Calculated properties

Q: What does DFT-r2SCAN give for monoclinic Cu₄AlInS₆ in Cm?
A: The ΔH_f is -0.65 eV per atom.

Task: estimate the rVV10 result for monoclinic NiTa₂S₆ in C2/m.
Answer: ΔH_f -0.95 eV per atom

Task: estimate the vdW-DF-cx result for orthorhombic ordered Rb₀.₅Na₂.₅As in Immm (remark: doubtful: it includes the strain energy of another functional's geometry).
Answer: ΔH_f -0.42 eV per atom

Q: What does DFT-HSE06 give for hexagonal Y₆AlSb₂ in P6̄2m (remark: doubtful: it includes the strain energy of another functional's geometry)?
A: The ΔH_f is -0.77 eV per atom.

Q: What does WC give for orthorhombic TlKS in Pnma (remark: doubtful: it includes the strain energy of another functional's geometry)?
A: The ΔH_f is -0.71 eV per atom.

Q: What does r²SCAN+SOC give for tetragonal CuAgIn₁₂Bi₂ in I4/mmm (remark: doubtful: it includes the strain energy of another functional's geometry)?
A: The ΔH_f is 0.09 eV per atom.

Task: estimate the DFT-r2SCAN result for orthorhombic Ti₆V₆Mn₂Cu in Fmmm.
Answer: ΔH_f -0.02 eV per atom

Task: estimate the SCAN+rVV10 result for monoclinic Ba₄SrCaO₆ in C2/m.
Answer: ΔH_f -2.94 eV per atom

Task: estimate the DFT-r2SCAN result for orthorhombic Zr₆IrCu₅ in Cmmm.
Answer: ΔH_f -0.28 eV per atom

Task: estimate the DFT (LDA) result for orthorhombic Sr₂Ni₂S₅O in Amm2 (remark: doubtful: it includes the strain energy of another functional's geometry).
Answer: ΔH_f -1.13 eV per atom

Q: What does N12 give for monoclinic VIr₂TeSe₅ in Cm (remark: doubtful: it includes the strain energy of another functional's geometry)?
A: The ΔH_f is -0.29 eV per atom.

Q: What does MACE-MPA-0 (machine-learned potential) give for monoclinic TaV₅C₄ in C2/m?
A: The ΔH_f is -0.49 eV per atom.

Task: estimate the r²SCAN+D3(BJ) result for monoclinic K₄InBrCl₄ in Cm (remark: doubtful: it includes the strain energy of another functional's geometry).
Answer: ΔH_f -1.98 eV per atom

Task: estimate the DFT-r2SCAN result for orthorhombic V₃Ru₅ in Pbam.
Answer: ΔH_f -0.29 eV per atom

Q: What does DFT-r2SCAN give for trigonal SrFeOsO₆ in P312 (remark: doubtful: the cell isn't fully relaxed)?
A: The ΔH_f is -1.68 eV per atom.

Q: What does optB86b-vdW give for monoclinic NbWGe₄ in C2/m (remark: doubtful: it includes the strain energy of another functional's geometry)?
A: The ΔH_f is -0.14 eV per atom.

Q: What does DFT-PBEsol give for monoclinic Sn₃SiSeO₇ in C2?
A: The ΔH_f is -1.48 eV per atom.

Task: estimate the DFT-HSE06 result for rhombohedral CsRb₂Au₃Sb₂ in R3̄m.
Answer: ΔH_f -0.53 eV per atom

Q: What does DFT-r2SCAN give for tetragonal Mg₂ZnN₂ in I4/mmm?
A: The ΔH_f is -0.61 eV per atom.

Task: estimate the PET-OMat-S+D3(BJ) (machine-learned potential) result for monoclinic TiSnS₃Se in Pm.
Answer: ΔH_f -0.88 eV per atom

Task: estimate the DFT-HSE06 result for InAl2P2As in Cm.
Answer: ΔH_f -0.57 eV per atom

Task: estimate the HSE06+D3(BJ) result for a sheet of Nb2CSTe in P3m1 (1 layer) (remark: doubtful: it includes the strain energy of another functional's geometry).
Answer: ΔH_f -0.77 eV per atom

Q: What does DFT-PBEsol give for monoclinic HfNbSe₃Te in Pm (remark: doubtful: it includes the strain energy of another functional's geometry)?
A: The ΔH_f is -0.93 eV per atom.

Q: What does MACE-MPA-0 (machine-learned potential) give for orthorhombic SnPtO₄ in Cmmm?
A: The ΔH_f is -1.19 eV per atom.

Q: What does PET-OMAD-S (machine-learned potential) give for Ba3Sr3Sn2PbGe3 in C2?
A: The ΔH_f is -0.63 eV per atom.

Task: estimate the DFT-PBEsol result for monoclinic Ni₂Sn₂Sb in P2₁/m.
Answer: ΔH_f -0.18 eV per atom

Q: What does DFT-PBEsol give for orthorhombic AlGa₂N₃ in Cmc2₁?
A: The ΔH_f is -0.92 eV per atom.

Q: What does rSCAN give for orthorhombic Ca₃TaN₃ in Cmcm (remark: doubtful: it includes the strain energy of another functional's geometry)?
A: The ΔH_f is -1.28 eV per atom.

Q: What does SOGGA give for orthorhombic YRu₂GeC in Cmcm?
A: The ΔH_f is -0.50 eV per atom.

Q: What does DFT-HSE06 give for Pb3SSeTe in C2/m?
A: The ΔH_f is -0.53 eV per atom.

Q: What does TM give for TaH2 in Fm-3m?
A: The ΔH_f is -0.12 eV per atom.

Q: What does MS2 give for triclinic InAl₂GaP₂Sb₂ in P1 (remark: doubtful: it includes the strain energy of another functional's geometry)?
A: The ΔH_f is -0.33 eV per atom.